{"compound": "monoclinic HfO2", "system": "Al-Y pair (Al_Hf–Y_Hf)", "method": "HSE06", "remark": "the host may rearrange around Al_Hf–Y_Hf(0)", "net spin moment (charge 0) [μB]": 0}
{"compound": "diamond cubic Si", "space_group": "Fd-3m", "system": "Ge-vacancy complex (Ge_Si–V_Si)", "method": "HSE06", "remark": "another spin is within 0.1 eV", "net spin moment (charge 0) [μB]": 0, "net spin moment (charge -1) [μB]": 3}
{"compound": "corundum (Al2O3)", "system": "Ca-Ge pair (Ca_Al–Ge_Al)", "method": "HSE06", "net spin moment (charge +2) [μB]": 2, "net spin moment (charge +1) [μB]": 1, "net spin moment (charge 0) [μB]": 0, "net spin moment (charge -2) [μB]": 0}
{"compound": "wurtzite GaN", "space_group": "P63mc", "system": "C-Fe pair (C_Ga–Fe_Ga)", "method": "HSE06", "net spin moment (charge +2) [μB]": 4, "net spin moment (charge +1) [μB]": 5, "net spin moment (charge 0) [μB]": 4}